Computed values

Q: What does r2SCAN+rVV10 shifted to the HSE06 gap give for Li4CuAt5 (R3m)?
A: The no(589 nm) is 2.12 and the c-axis refractive index at 589 nm is 2.04.

Q: What does r2SCAN+rVV10 give for C11H7ClN4O (P-1)?
A: The nitrogen 2p occupation number per atom is 3.3, the band center ε_2p − E_VBM of occupied N states is -4.53 eV, the chlorine 3p occupation number per atom is 5.0 and the band center ε_3p − E_VBM of occupied Cl states is -3.59 eV.

Q: What does r2SCAN+rVV10 shifted to the HSE06 gap give for C14H8Mn2MoN12 (P-1)?
A: The long-wavelength limit of the optical refractive index n∞ is 1.78, the electronic part of the relative permittivity (εel) is 3.16, the 589 nm refractive index is 1.82, the static electronic birefringence is 0.129, the 589 nm birefringence is 0.136 and the Abbe no. is 25.

Q: What does r2SCAN give for CaNi2Cu (R-3m)?
A: The g(EF) is 0.62 per eV per atom.